DFT results

crystal & system & theory & remark & ΔE_B(Ga 1s, initial state) with respect to the pristine-film Ga average [eV] & defect-induced initial-state shift in the Ga 1s binding energy of the same atom [eV] \\
\hline
amorphous Ga-Zn oxide (Ga:Zn = 1:1) & Ga atom (with a share of the trapped electrons; neighbours O at 1.91, 1.92 and 1.99 Å; nearest metal Zn at 2.53 Å; 1.58 Å from the defect) at an O vacancy with one H 2.5 Å away (charge -1; as H on metal; the missing O was bonded to 1 Ga and 2 Zn; the metals nearest to the vacant site are Ga at 1.6 Å, Zn at 1.7 Å, Zn at 2.2 Å, Ga at 2.9 Å and Ga at 3.3 Å) & r2SCAN meta-GGA & not checked against measurements; a learned potential made the glass; metals trap two of the electrons; without the cell's charged background, about 0.2 eV higher per unit of positive charge; with the core hole its sign may differ & 0.12 & 0.17 \\
amorphous indium gallium oxide with an atomic In:Ga ratio of 1:5 & Ga atom (bonded to 4 O; 3.56 Å from the defect) at an O vacancy (charge 0; the missing O was bonded to 1 In and 2 Ga; nearest metals Ga at 1.3 Å, Ga at 1.8 Å, In at 2.4 Å, Ga at 3.3 Å and Ga at 3.6 Å) & r2SCAN meta-GGA & not checked against measurements; a learned potential made the glass; with the core hole its sign may differ & -0.41 & -0.19 \\
non-crystalline In–Ga–Zn oxide with [In]:[Ga]:[Zn] = 4:1:1 & Ga atom (bonded to 4 O; 3.49 Å from the defect) at interstitial H (charge -1; as a hydroxyl; nearest metals Zn at 2.3 Å, In at 2.6 Å, In at 2.6 Å, Zn at 2.9 Å and In at 3.0 Å) & r2SCAN meta-GGA & not checked against measurements; a learned potential made the glass; it may ionize in a larger cell; metals trap two of the electrons, and in HSE06 such forms are almost never as stable as charge +1; without the cell's charged background, about 0.2 eV higher per unit of positive charge; with the core hole its sign may differ & 0.19 & -0.01 \\
amorphous gallium zinc oxide with an atomic Ga:Zn ratio of 5:1 & Ga atom (with a share of the trapped electrons; neighbours O at 1.86, 1.94 and 1.94 Å; nearest metal Ga at 2.54 Å; 4.01 Å from the defect) at interstitial H (charge -1; as a hydroxyl; nearest metals Ga at 2.3 Å, Ga at 2.3 Å, Zn at 3.0 Å, Ga at 3.0 Å and Ga at 3.1 Å) & r2SCAN meta-GGA & not checked against measurements; a learned potential made the glass; the structure isn't a minimum in HSE06; metals trap two of the electrons; without the cell's charged background, about 0.2 eV higher per unit of positive charge; with the core hole its sign may differ & 0.12 & 0.31 \\